copper aluminium ditelluride (CuAlTe₂) [P4̄2m, no. 111]; r2SCAN+rVV10; total magnetic moment per atom 0.0 μ_B/atom
silver hexafluorotantalate (AgTaF₆) [P4₂/mcm, no. 132]; r2SCAN; total magnetic moment per atom 0.0 μ_B/atom
La₃Ni₄ [R3̄, no. 148]; r2SCAN; total magnetic moment per atom 0.0 μ_B/atom
BaZnGeO [P4/nmm, no. 129]; r2SCAN+rVV10; total magnetic moment per atom 0.0 μ_B/atom
GeTaO₄F [P4/n, no. 85]; HSE06; total magnetic moment per atom 0.0 μ_B/atom
TiTcSb [F4̄3m, no. 216]; r2SCAN; total magnetic moment per atom 0.4 μ_B/atom
LiB₇As₂P₆ [P4̄2m, no. 111]; PBEsol; total magnetic moment per atom 0.0 μ_B/atom
Sr14Ni7O27 [Immm]; r2SCAN (remark: the magnetic order is undecided); total magnetic moment per atom 0.1 μ_B/atom
MnGe₂ [I4/mcm, no. 140]; r2SCAN; total magnetic moment per atom 0.0 μ_B/atom
Sc₂Te₂S [R3̄m, no. 166]; r2SCAN; total magnetic moment per atom 0.0 μ_B/atom
zinc orthosilicate (Zn₂SiO₄) [R3̄, no. 148]; r2SCAN+rVV10; total magnetic moment per atom 0.0 μ_B/atom
LiCa₃ErO₅ [C2, no. 5]; r2SCANh (remark: 4f moments left out); total magnetic moment per atom 0.0 μ_B/atom
TaZn₂P₃ [Cmc2₁, no. 36]; r2SCAN; total magnetic moment per atom 0.0 μ_B/atom
cubic zirconium(IV) carbide; LDA; total magnetic moment per atom 0.0 μ_B/atom
Mn₅Ru₆Sb₅ [I4̄, no. 82]; r2SCAN; total magnetic moment per atom 0.0 μ_B/atom
GeSiSe₃ [P2₁/c, no. 14]; r2SCAN+D4; total magnetic moment per atom 0.0 μ_B/atom
Sc₄C₃ [I4̄3d, no. 220]; HSE06; total magnetic moment per atom 0.0 μ_B/atom
Cs₂WNBr₅ [I4mm, no. 107]; HSE06; total magnetic moment per atom 0.0 μ_B/atom
Hg₂(BF₄)F₃ [R3̄m, no. 166]; HSE06+D3; total magnetic moment per atom 0.0 μ_B/atom
CuNi₁₄CoTh₁₆N₃₂ [Cm, no. 8]; r2SCAN (remark: the magnetic order is undecided); total magnetic moment per atom 0.0 μ_B/atom
SnMoO₄ [I4₁md, no. 109]; SCAN; total magnetic moment per atom 0.3 μ_B/atom
Be₂Al₆O₁₁ [C2/c, no. 15]; r2SCAN; total magnetic moment per atom 0.0 μ_B/atom
bismuth indate (BiInO₃) [Pnma, no. 62]; r2SCAN; total magnetic moment per atom 0.0 μ_B/atom
Si3SbAs2 [C2/m]; r2SCAN+D4; total magnetic moment per atom 0.0 μ_B/atom